Calculated properties

According to PET-MAD-S 1.6 (machine-learned potential), AgF2H (R-3m, No. 166) has a wavenumber of the lowest-lying optical phonon at the Brillouin zone centre (negative if imaginary) of 114.2 cm^-1.